Computed values

* RhO2 on 6H-SiC(000-1): r2SCAN with HSE06 band edges (remark: this method failed its lab check) barrier height ΦBn 1.71 eV, barrier height ΦBp 1.20 eV